amorphous SiO2 with 4.1 OH/nm², reaction O-H* + MoO2Cl2 → O-MoO2Cl* + HCl at a full inhibitor layer of pinacolborane (bound by HBpin + H* → BC6H12O2* + H2; 2.8 per nm²), less one molecule per cell,, 1.45 nm² cell / r2SCAN+rVV10 (remark: one patch of a glass that a learned potential made; the slab has a lower form) / Bader charge of the reacting O atom at the transition state: -1.41 e / Bader charge of the reacting H atom at the transition state: 0.50 e / Bader charge of the reacting Mo atom at the transition state: 2.59 e / Bader charge of the reacting Cl atom at the transition state: -0.54 e